DFT results

With r2SCAN, we obtain for MnKCs2H6 (I4/mmm) a magnetic moment per atom of 0.40 μB per atom.

With r²SCAN+rVV10, we obtain for BiAgTeSe (P3m1) a magnetic moment per atom of 0.00 μB per atom.

Calculations on Ni3TiTe5 (P63/mmc) with r²SCAN+rVV10 yield a magnetic moment per atom of 0.00 μB per atom.

Calculations on SnSe5 (C2/m) with r²SCAN+rVV10 yield a magnetic moment per atom of 0.00 μB per atom.

Calculations on Mg10Sn3B7 (P-3) with r2SCAN yield a magnetic moment per atom of 0.00 μB per atom.

Calculations on Au4YP2F (P1) with r²SCAN+rVV10 yield a magnetic moment per atom of 0.00 μB per atom.

Calculations on NiSc2 (I4/mmm) with r2SCAN yield a magnetic moment per atom of 0.00 μB per atom.

Calculations on Cr4Sb2P3 (C2/m) with r²SCAN+rVV10 yield a magnetic moment per atom of 0.00 μB per atom.

With r2SCAN, we obtain for CuSi2 (I-4m2) a magnetic moment per atom of 0.00 μB per atom.

With r²SCAN+U, we obtain for iron trifluoride (FeF3) (P21/m) a magnetic moment per atom of 0.00 μB per atom.

Calculations on LiNiO2 (Cc) with r²SCAN+U yield a magnetic moment per atom of 0.00 μB per atom.

With r2SCAN, we obtain for Fe3CoB3 (Pnma) a magnetic moment per atom of 1.15 μB per atom.

With r2SCAN, we obtain for GaSi (Pmma) a magnetic moment per atom of 0.00 μB per atom.

Calculations on AlGaO3 (R3m) with r2SCAN yield a magnetic moment per atom of 0.00 μB per atom.

With r²SCAN+U, we obtain for La2CuO4 (Cmce) a magnetic moment per atom of 0.00 μB per atom.

With r²SCAN+U, we obtain for MnCoYO5 (P21/c) a magnetic moment per atom of 0.00 μB per atom.

With r²SCAN+rVV10, we obtain for Co3Ce2P2N2 (P4/nmm) (remark: the magnetic order is undecided) a magnetic moment per atom of 0.34 μB per atom.

Calculations on Al3CuO6 (P-1) with r2SCAN yield a magnetic moment per atom of 0.00 μB per atom.

Calculations on AuScSi (F-43m) with r2SCAN yield a magnetic moment per atom of 0.00 μB per atom.

With r2SCAN, we obtain for Li5(B2H7)2(BH4)3 (P21/c) a magnetic moment per atom of 0.00 μB per atom.

With r2SCAN, we obtain for Al4Ti2C5 (R-3m) a magnetic moment per atom of 0.00 μB per atom.

With r2SCAN, we obtain for TiInYO5 (C2/m) a magnetic moment per atom of 0.00 μB per atom.

With r2SCAN, we obtain for MnTaSi2 (Pbam) a magnetic moment per atom of 0.00 μB per atom.

Calculations on LaNi2O5N (P21) with r²SCAN+U yield a magnetic moment per atom of 0.00 μB per atom.